DFT results

* GaMnLa3S7 in No. 173: r²SCAN+rVV10 (remark: not the ground state) net moment 0.42 μB/atom
* CoIn2 in Fddd, (010) surface, 4.7 Å film: HSE06 net moment 0.62 μB/atom
* TbRbS2 in No. 166: HSE06 net moment 1.50 μB/atom
* PtCo2Ir in No. 166, (11-20)-oriented surface, 6.6 Å thick: HSE06 net moment 1.31 μB/atom
* CaCoSb2 in P4/nmm: vdW-DF net moment 0.15 μB/atom
* CsReCl6 in R-3, (11-20) surface, 14.0 Å film: PBEsol net moment 0.25 μB/atom
* CoPd in P-3m1, (10-10) surface, 9.1 Å film: r2SCAN net moment 1.14 μB/atom
* GaRh2Mn in No. 225, (110)-oriented surface, 6.3 Å thick: HSE06 net moment 1.27 μB/atom
* AmCl3 in No. 176: PBEsol+SOC net moment 1.41 μB/atom
* Ga2NiCoIr2Hf2 in No. 115: TM net moment 0.16 μB/atom
* ZrGd2O5 in No. 63, (001)-oriented surface, 16.3 Å thick: r2SCAN net moment 1.75 μB/atom
* ScU3Co6Ge2 in P3m1: WC net moment 0.00 μB/atom
* PaCl4 in No. 141, (001)-oriented surface, 9.4 Å thick: r2SCAN net moment 0.20 μB/atom
* ReBa3O6 in No. 87: r2SCAN net moment 0.10 μB/atom
* VLuO3 in No. 62, (100)-oriented surface, 5.5 Å thick: HSE06 net moment 0.40 μB/atom
* Fe2BaH6 in No. 191, (10-11)-oriented surface, 12.3 Å thick: HSE06 net moment 0.61 μB/atom
* Mn4GeS8, thin film exposing the (001) face, film thickness ~14 Å, plane indexed on the ordered lattice: optB88-vdW net moment 0.29 μB/atom
* AgAuMn in No. 107: MS-PBEl net moment 1.40 μB/atom
* MoW2Nb2Ta, thin film exposing the (100) face, thickness: approx. 10 Å, indexing: ordered cell, substitution: Co for outermost Mo: HSE06 net moment 0.14 μB/atom
* Al3Ni3Co in No. 44: r2SCAN net moment 0.22 μB/atom
* VCo, thin film exposing the (110) face, slab thickness of about 10 Å: PBEsol net moment 0.60 μB/atom
* BaNiO2 in P3121: OFR2 net moment 0.50 μB/atom
* WCrN2 in No. 160: r²SCAN+rVV10 (remark: not the ground state) net moment 0.74 μB/atom
* Ni4CoSc5 in No. 123, (110)-oriented surface, 6.6 Å thick: PBEsol net moment 0.00 μB/atom